transition-state theory on ωB97M-V//PBE0-D3(BJ) run on gas-phase reaction AlH2(OEt) → AlH2(OH) + C2H4 (remark: not checked against measurements) finished: log10 of the high-pressure-limit unimolecular rate constant k∞ in s⁻¹ at 200 °C = -16.4, log10 of the high-pressure-limit unimolecular rate constant k∞ in s⁻¹ at 300 °C = -11.2, log10 of the high-pressure-limit unimolecular rate constant k∞ in s⁻¹ at 400 °C = -7.5
transition-state theory on ωB97M-V//PBE0-D3(BJ) run on the gas-phase reaction Te(OMe)2 → TeH(OMe) + HCHO (remark: not checked against measurements) finished: log10 of the high-pressure-limit unimolecular rate constant k∞ in s⁻¹ at 200 °C = -8.8, log10 of the high-pressure-limit unimolecular rate constant k∞ in s⁻¹ at 300 °C = -5.0, log10 of the high-pressure-limit unimolecular rate constant k∞ in s⁻¹ at 400 °C = -2.2
transition-state theory on ωB97M(2)//PBE0-D3(BJ) run on gas-phase reaction SeH(SH) → Se + H2S (remark: not checked against measurements; the saddle lies below the separated products; the products need a change of spin) finished: log10 of the high-pressure-limit unimolecular rate constant k∞ in s⁻¹ at 200 °C = -5.0, log10 of the high-pressure-limit unimolecular rate constant k∞ in s⁻¹ at 300 °C = -1.9, log10 of the high-pressure-limit unimolecular rate constant k∞ in s⁻¹ at 400 °C = 0.4
transition-state theory on r2SCAN-D4//PBE0-D3(BJ) run on gas-phase reaction AlH3(NMe3) → AlH(NMe3) + H2 (remark: not checked against measurements) finished: log10 of the high-pressure-limit unimolecular rate constant k∞ in s⁻¹ at 200 °C = -14.0, log10 of the high-pressure-limit unimolecular rate constant k∞ in s⁻¹ at 300 °C = -9.1, log10 of the high-pressure-limit unimolecular rate constant k∞ in s⁻¹ at 400 °C = -5.7
transition-state theory on ωB97M(2)//PBE0-D3(BJ) run on gas-phase reaction Ti(NEt2)4 → Ti(NHEt)(NEt2)3 + C2H4 (remark: not checked against measurements) finished: log10 of the high-pressure-limit unimolecular rate constant k∞ in s⁻¹ at 200 °C = -16.1, log10 of the high-pressure-limit unimolecular rate constant k∞ in s⁻¹ at 300 °C = -11.0, log10 of the high-pressure-limit unimolecular rate constant k∞ in s⁻¹ at 400 °C = -7.4
transition-state theory on PBE0-D3(BJ) run on gas-phase reaction In(OiPr)3 → In(OH)(OiPr)2 + propene (remark: not checked against measurements) finished: log10 of the high-pressure-limit unimolecular rate constant k∞ in s⁻¹ at 200 °C = -12.5, log10 of the high-pressure-limit unimolecular rate constant k∞ in s⁻¹ at 300 °C = -7.7, log10 of the high-pressure-limit unimolecular rate constant k∞ in s⁻¹ at 400 °C = -4.3
transition-state theory on ωB97M(2)//PBE0-D3(BJ) run on gas-phase reaction TiCl3(OiPr) → TiCl3(OH) + propene (remark: not checked against measurements) finished: log10 of the high-pressure-limit unimolecular rate constant k∞ in s⁻¹ at 200 °C = -7.1, log10 of the high-pressure-limit unimolecular rate constant k∞ in s⁻¹ at 300 °C = -3.4, log10 of the high-pressure-limit unimolecular rate constant k∞ in s⁻¹ at 400 °C = -0.8
transition-state theory on ωB97M-V//PBE0-D3(BJ) run on gas-phase reaction B(vinyl)3 → BH(vinyl)2 + C2H2 (remark: not checked against measurements) finished: log10 of the high-pressure-limit unimolecular rate constant k∞ in s⁻¹ at 200 °C = -8.8, log10 of the high-pressure-limit unimolecular rate constant k∞ in s⁻¹ at 300 °C = -4.7, log10 of the high-pressure-limit unimolecular rate constant k∞ in s⁻¹ at 400 °C = -1.8
transition-state theory on CCSD(T)//PBE0-D3(BJ) run on gas-phase reaction Sb(NEtMe)3 → Sb(NHMe)(NEtMe)2 + C2H4 (remark: not checked against measurements) finished: log10 of the high-pressure-limit unimolecular rate constant k∞ in s⁻¹ at 200 °C = -15.5, log10 of the high-pressure-limit unimolecular rate constant k∞ in s⁻¹ at 300 °C = -10.5, log10 of the high-pressure-limit unimolecular rate constant k∞ in s⁻¹ at 400 °C = -6.9
transition-state theory on r2SCAN-D4//PBE0-D3(BJ) run on the gas-phase reaction Ti(NHEt)(NMe2)3 → TiH(NMe2)3 + HN=CHMe (remark: not checked against measurements; the saddle lies below the separated products) finished: log10 of the high-pressure-limit unimolecular rate constant k∞ in s⁻¹ at 200 °C = -7.8, log10 of the high-pressure-limit unimolecular rate constant k∞ in s⁻¹ at 300 °C = -4.2, log10 of the high-pressure-limit unimolecular rate constant k∞ in s⁻¹ at 400 °C = -1.6
transition-state theory on ωB97M-V//PBE0-D3(BJ) run on gas-phase reaction InH2(OiPr) → InH + iPrOH (remark: not checked against measurements) finished: log10 of the high-pressure-limit unimolecular rate constant k∞ in s⁻¹ at 200 °C = -7.6, log10 of the high-pressure-limit unimolecular rate constant k∞ in s⁻¹ at 300 °C = -4.0, log10 of the high-pressure-limit unimolecular rate constant k∞ in s⁻¹ at 400 °C = -1.4
transition-state theory on PBE0-D3(BJ) run on gas-phase reaction SnH3(NiPr2) → SnH2 + HNiPr2 (remark: not checked against measurements) finished: log10 of the high-pressure-limit unimolecular rate constant k∞ in s⁻¹ at 200 °C = -5.8, log10 of the high-pressure-limit unimolecular rate constant k∞ in s⁻¹ at 300 °C = -2.5, log10 of the high-pressure-limit unimolecular rate constant k∞ in s⁻¹ at 400 °C = -0.1
transition-state theory on r2SCAN-D4//PBE0-D3(BJ) run on gas-phase reaction W(OiPr)5 → WH(OiPr)4 + Me2CO (remark: not checked against measurements; the saddle lies below the separated products) finished: log10 of the high-pressure-limit unimolecular rate constant k∞ in s⁻¹ at 200 °C = -4.1, log10 of the high-pressure-limit unimolecular rate constant k∞ in s⁻¹ at 300 °C = -1.1, log10 of the high-pressure-limit unimolecular rate constant k∞ in s⁻¹ at 400 °C = 1.1
transition-state theory on ωB97M(2)//PBE0-D3(BJ) run on gas-phase reaction La(OtBu)3 → La(OH)(OtBu)2 + Me2C=CH2 (remark: not checked against measurements) finished: log10 of the high-pressure-limit unimolecular rate constant k∞ in s⁻¹ at 200 °C = -16.9, log10 of the high-pressure-limit unimolecular rate constant k∞ in s⁻¹ at 300 °C = -11.6, log10 of the high-pressure-limit unimolecular rate constant k∞ in s⁻¹ at 400 °C = -7.8
transition-state theory on ωB97M(2)//PBE0-D3(BJ) run on gas-phase reaction MoO2HI → MoO2 + HI (remark: not checked against measurements; the saddle lies below the separated products; the products need a change of spin) finished: log10 of the high-pressure-limit unimolecular rate constant k∞ in s⁻¹ at 200 °C = -18.0, log10 of the high-pressure-limit unimolecular rate constant k∞ in s⁻¹ at 300 °C = -11.9, log10 of the high-pressure-limit unimolecular rate constant k∞ in s⁻¹ at 400 °C = -7.6
transition-state theory on CCSD(T)//PBE0-D3(BJ) run on gas-phase reaction Nb(OMe)5 → NbH(OMe)4 + HCHO (remark: not checked against measurements; the saddle lies below the separated products) finished: log10 of the high-pressure-limit unimolecular rate constant k∞ in s⁻¹ at 200 °C = -8.0, log10 of the high-pressure-limit unimolecular rate constant k∞ in s⁻¹ at 300 °C = -4.2, log10 of the high-pressure-limit unimolecular rate constant k∞ in s⁻¹ at 400 °C = -1.6
transition-state theory on ωB97M-V//PBE0-D3(BJ) run on gas-phase reaction GeEt2 → GeHEt + C2H4 (remark: not checked against measurements; the saddle lies below the separated products) finished: log10 of the high-pressure-limit unimolecular rate constant k∞ in s⁻¹ at 200 °C = 4.3, log10 of the high-pressure-limit unimolecular rate constant k∞ in s⁻¹ at 300 °C = 5.8, log10 of the high-pressure-limit unimolecular rate constant k∞ in s⁻¹ at 400 °C = 6.9
transition-state theory on ωB97M-V//PBE0-D3(BJ) run on gas-phase reaction Zn(tBu)2 → ZnH(tBu) + Me2C=CH2 (remark: not checked against measurements) finished: log10 of the high-pressure-limit unimolecular rate constant k∞ in s⁻¹ at 200 °C = -7.2, log10 of the high-pressure-limit unimolecular rate constant k∞ in s⁻¹ at 300 °C = -3.5, log10 of the high-pressure-limit unimolecular rate constant k∞ in s⁻¹ at 400 °C = -0.9
transition-state theory on r2SCAN-D4//PBE0-D3(BJ) run on gas-phase reaction Si(NMe2)3(NEt2) → Si(NHEt)(NMe2)3 + C2H4 (remark: not checked against measurements) finished: log10 of the high-pressure-limit unimolecular rate constant k∞ in s⁻¹ at 200 °C = -17.8, log10 of the high-pressure-limit unimolecular rate constant k∞ in s⁻¹ at 300 °C = -12.4, log10 of the high-pressure-limit unimolecular rate constant k∞ in s⁻¹ at 400 °C = -8.5
transition-state theory on PBE0-D3(BJ) run on the gas-phase reaction GeMe3(NHMe) → GeHMe3 + HN=CH2 (remark: not checked against measurements) finished: log10 of the high-pressure-limit unimolecular rate constant k∞ in s⁻¹ at 200 °C = -21.7, log10 of the high-pressure-limit unimolecular rate constant k∞ in s⁻¹ at 300 °C = -15.7, log10 of the high-pressure-limit unimolecular rate constant k∞ in s⁻¹ at 400 °C = -11.4
transition-state theory on CCSD(T)//PBE0-D3(BJ) run on gas-phase reaction AlH2(NEtMe) → AlH3 + MeN=CHMe (remark: not checked against measurements; the saddle lies below the separated products) finished: log10 of the high-pressure-limit unimolecular rate constant k∞ in s⁻¹ at 200 °C = -3.6, log10 of the high-pressure-limit unimolecular rate constant k∞ in s⁻¹ at 300 °C = -0.7, log10 of the high-pressure-limit unimolecular rate constant k∞ in s⁻¹ at 400 °C = 1.4
transition-state theory on ωB97M(2)//PBE0-D3(BJ) run on gas-phase reaction In(iPr)Cl2 → InHCl2 + propene (remark: not checked against measurements) finished: log10 of the high-pressure-limit unimolecular rate constant k∞ in s⁻¹ at 200 °C = -10.2, log10 of the high-pressure-limit unimolecular rate constant k∞ in s⁻¹ at 300 °C = -6.1, log10 of the high-pressure-limit unimolecular rate constant k∞ in s⁻¹ at 400 °C = -3.2
transition-state theory on ωB97M(2)//PBE0-D3(BJ) run on gas-phase reaction Sn(NEtMe)2 → SnH(NEtMe) + MeN=CHMe (remark: not checked against measurements) finished: log10 of the high-pressure-limit unimolecular rate constant k∞ in s⁻¹ at 200 °C = -1.8, log10 of the high-pressure-limit unimolecular rate constant k∞ in s⁻¹ at 300 °C = 0.9, log10 of the high-pressure-limit unimolecular rate constant k∞ in s⁻¹ at 400 °C = 2.8
transition-state theory on ωB97M-V//PBE0-D3(BJ) run on the gas-phase reaction Ge(vinyl)Cl3 → GeHCl3 + C2H2 (remark: not checked against measurements) finished: log10 of the high-pressure-limit unimolecular rate constant k∞ in s⁻¹ at 200 °C = -31.5, log10 of the high-pressure-limit unimolecular rate constant k∞ in s⁻¹ at 300 °C = -23.6, log10 of the high-pressure-limit unimolecular rate constant k∞ in s⁻¹ at 400 °C = -18.1